Simulation summary

Calculations on a (100)-oriented surface of beta-WP$_2$ (top layer a half layer of WP$_2$, then WP$_2$) with r2SCAN yield a surface energy γ of 2.21 J m⁻². With r2SCAN, we obtain for a (110)-oriented surface of tantalum niobium oxide TaNbO$_4$ [C2/m, monoclinic] (top layer O, then O and Ta) a surface energy γ of 1.12 J m⁻². With r2SCAN, we obtain for the (100) surface of Ta2C [Pnma] (ending in Ta over C) a surface energy γ of 3.90 J m⁻². Calculations on a (10-11)-oriented surface of Sc-Ir-Cu compound Sc$_4$Ir$_2$Cu [R-3m, rhombohedral] (top layer Sc, then Ir, Sc and Cu) with r2SCAN yield a surface energy γ of 1.72 J m⁻². With r2SCAN+rVV10, we obtain for a (010)-oriented surface of γ-SeO$_2$ (top layer a half layer of O, then Se (out of SeO), O (out of SeO), O, a half layer of O and Se) a surface energy γ of 0.57 J m⁻². With r2SCAN, we obtain for a (10-1)-oriented surface of calcium rhodium niobium oxide Ca$_2$RhNbO$_6$ [P2$_1$/c, monoclinic] (top layer 2 O, then O) a surface energy γ of 1.60 J m⁻². With r2SCAN+U, we obtain for a (11-1)-oriented surface of calcium tungsten fluoride CaWF$_5$ [C2/c, monoclinic] (top layer a half layer of W, then 2 F) a surface energy γ of 0.82 J m⁻². Calculations on a (21-31)-oriented surface of phenacite-type Zn$_2$GeO$_4$ (top layer Zn, then Zn and O) with r2SCAN yield a surface energy γ of 1.02 J m⁻². Calculations on a (101)-oriented surface of CuSrTeF [P4/nmm, tetragonal] (top layer Te, then CuF) with r2SCAN yield a surface energy γ of 0.48 J m⁻². Calculations on a (010)-oriented surface of gold gallium telluride AuGaTe$_2$ [Ibam, orthorhombic] (top layer Te, then AuGa) with r2SCAN+rVV10 yield a surface energy γ of 0.20 J m⁻². With r2SCAN, we obtain for the (110) surface of CuSbOSe [Aem2] (ending in Sb over Se) a surface energy γ of 0.34 J m⁻². Calculations on the (11-20) surface of Ba3Cr2MoO9 [P63/mmc] (ending in 2 O over O) with r2SCAN+U yield a surface energy γ of 1.17 J m⁻².